{"compound": "regular Si-Si bond with added H near the interface of SiO2 on Si0.75Ge0.25(001) strained to Si", "system": "located in Si0.75Ge0.25, interface 1 at a distance of 1.6 Å", "method": "HISS", "remark": "one site in one model; its depth differs with its charge; not checked against measurements", "H binding energy at fixed charge state q = 0 (free-atom reference, positive = bound) [eV]": 0.89, "energy released on binding a free H atom with the Fermi level at the bottom of the Si0.75Ge0.25 conduction band [eV]": 1.24}
{"compound": "Ni on Si's site near the interface of pseudomorphic Si0.75Ge0.25 on Si(001)", "system": "2.1 Å into the Si0.75Ge0.25 from interface 1, site bonded to 4 Si", "method": "HSE", "remark": "one site in one model", "E_t − E_v (-1/-2), Si [eV]": 1.05, "separation of the Si conduction-band bottom from the -1/-2 charge-state transition level, E_CBM − ε [eV]": 0.08}
{"compound": "amorphous In-Ga oxide (In:Ga = 1:1)", "system": "O atom (neighbours Ga at 1.87 Å (which has 4 O), In at 2.00 Å (4 O), In at 2.25 Å (5 O); 2.16 Å from the defect) at an O vacancy (charge +2; the missing O was bonded to 3 In and 1 Ga; nearest metals In at 2.3 Å, Ga at 2.4 Å, In at 2.6 Å, In at 2.8 Å and In at 3.8 Å)", "method": "r²SCAN with half a core hole", "remark": "such values missed their lab check; a learned potential made the glass", "chemical shift of the O K absorption edge onset vs. the same atom with the defect absent [eV]": -0.44, "O K-edge absorption centroid shift relative to the same atom without the defect [eV]": -0.37}
{"compound": "gas-phase oxidative addition of CH3CH2I to IrCl(CO)3 to form Ir(C2H5)ClI(CO)3", "method": "transition-state theory with Eckart tunneling on ωB97M-V//ωB97X-D3(BJ)", "remark": "this method missed its lab check on rates; may be far slower at low pressure; backside and radical paths weren't searched", "base-10 logarithm of the limiting high-pressure rate constant k_∞ in cm³ molecule⁻¹ s⁻¹ at 100 °C": -35.7, "base-10 logarithm of the limiting high-pressure rate constant k_∞ in cm³ molecule⁻¹ s⁻¹ at 200 °C": -31.3, "base-10 logarithm of the limiting high-pressure rate constant k_∞ in cm³ molecule⁻¹ s⁻¹ at 300 °C": -28.5, "base-10 logarithm of the limiting high-pressure rate constant k_∞ in cm³ molecule⁻¹ s⁻¹ at 400 °C": -26.4}
{"compound": "α-quartz SiO2(10-10) with 7.6 vicinal silanols per nm²", "system": "etch step (*O)SiF3 + HF(g) → *OH + SiF4(g) (HF breaking the last Si-O back bond; once the site has reacted with 2 HF), lateral cell size: 1.31 nm²", "method": "r²SCAN+rVV10", "change in supercell dipole along the outward surface normal, from the pre-reaction surface to the post-reaction surface free of gaseous products [e Å]": 0.03}
{"compound": "β-Si3N4(0001) covered with NH2 (6.0 nm⁻²) and NH (6.0 nm⁻²)", "system": "band of the antisymmetric C-H stretch of CH2 bonded to C and N (mixed with the C-H stretch of CH3 bonded to N; one mode per cell) at the reacting site before the step N-Hf(NH2)(NEtMe)2* + NH3 → N-Hf(NH2)2(NEtMe)* + HNEtMe (earlier: Hf(NEtMe)4 binds at N-H and loses NEtMe as HNEtMe, then NH3 replaces the grafted group's NEtMe with NH2, releasing HNEtMe), slab model with a cell area of 1.5 nm²", "method": "rev-vdW-DF2", "average length of the stretching bonds [Å]": 1.116}
{"compound": "Ru substituting for Al at the coincidence interface of Al-terminated θ-CuAl2(001) with two sheets of graphene", "system": "solute density one per 1.08 nm², 3:20 coincidence cell, 15° rotation, graphene strained by 3.5% and -0.4%", "method": "r²SCAN+rVV10", "remark": "the same calculation in r2SCAN missed its lab check; an idealized interface, with no sites tried inside the graphene", "Rice-Wang change in work of separation per solute atom, solute on the CuAl2 fracture surface (negative if embrittling) [eV]": -0.06, "change in ideal work of separation per unit area on solute segregation, solute remaining on the CuAl2 surface [J m⁻²]": -0.01}
{"compound": "fluorinated monoclinic HfO2(-111) surface (18.3 F/nm²)", "system": "Cl atom (bonded to Ti, and to Hf of the surface) of intact adsorbed TiCl4, at a coverage of 0.76/nm²", "method": "PBEsol ΔSCF on r²SCAN+rVV10 geometries", "remark": "its lab check passed, but had no case like this; the surface is metastable, as it has a lower form; partly dissociated, with a bond stretched by over 18%; a bond of the surface opens", "Cl 2p3/2 BE (vs. E_vac of the adsorbate-free surface, one-point calibration to experiment) [eV]": 205.31}
{"compound": "hydroxylated In2O3 (bixbyite) (111), 3.4 bridging OH/nm^2", "system": "reaction O-H* + O-InMe(dmp)* → (O)2In(dmp)* + CH4 (later ligand exchange; following O-H* + InMe2(dmp) → O-InMe(dmp)* + CH4; the grafted In is bonded to one O and one OH of the surface; dmp = 3-dimethylaminopropyl), 1.78 nm² simulation cell", "method": "transition-state theory on ωB97M-V//r²SCAN+rVV10", "remark": "r2SCAN+rVV10 missed its lab check on barriers; a lower path may exist; may be largely strain", "log10(k/s⁻¹) at 100 °C": -12.3, "log10(k/s⁻¹) at 200 °C": -6.8, "log10(k/s⁻¹) at 300 °C": -3.2, "log10(k/s⁻¹) at 400 °C": -0.7}
{"compound": "monoclinic ZrO2", "space_group": "P2_1/c, monoclinic", "system": "complex of a titanium atom occupying a zirconium lattice site and a fluorine atom occupying an oxygen lattice site, charge 0, spin 1/2, on the O site with 3 Zr at a mean 2.09 Å, about C1 symmetry, nucleus: Zr with 7 O at 2.06 to 2.29 Å, 3.38 Å from the atom with the most spin", "method": "PBEsol on HSE06 geometries", "remark": "hardly checked against measurements for such a metal; the isotropic part lacks core polarization", "⁹¹Zr dipolar hyperfine term T (A∥ = a_iso + 2T) [MHz]": -0.38}
{"compound": "third transition state in the aqueous cleavage of the Ge-Ge bond of GeH(GeH3)(OH)-GeH3 (a cluster model of germanium) by HF with H3O⁺", "system": "3 further explicit waters, etchant at 1 mol/L, its parts already together, associative path; at this point: H transfer", "method": "ωB97M-V/SMD//B3LYP-D4", "IAO net charge q(Ge) of the central atom [e]": 1.07, "IAO charge q(Ge) of the leaving atom [e]": -0.20}
{"compound": "diffusion of the pair of substitutional As and a vacancy on Si sites along the (103)[010] symmetric tilt grain boundary in C11b WSi2", "method": "r²SCAN", "remark": "not checked against measurements", "defect segregation energy with respect to bulk WSi2 (negative = bound) [eV]": -1.23}